DFT results

InGaZnO4 in a low-density amorphous state at 5.24 g/cm³, O atom (bonded to 2 In and 1 Zn at 1.97 to 2.10 Å), defect-free, quenched sample 4
functional: LAK on r²SCAN geometries
remark: such values missed their lab check; a learned potential made the glass; the sign means little, as η is near 1
electric quadrupole coupling constant C_Q of the O-17 nucleus: 4.26 MHz

Ca3Ag2Al7 in R-3m, r2SCAN structure
functional: r²SCAN + SOC + Boltzmann transport with a constant mean free path
remark: not checked against measurements
transverse Lorentz-force magnetoresistance Δρ/ρ (mean over three axes, B × MFP = 100 T nm): 2.8 %
transverse Lorentz-force magnetoresistance Δρ/ρ (mean over three axes, B × MFP = 1000 T nm): 59 %
longitudinal orbital magnetoresistance Δρ/ρ at Bℓ = 100 T nm, averaged over three axes: 1.1 %
longitudinal orbital magnetoresistance Δρ/ρ at Bℓ = 1000 T nm, averaged over three axes: 19 %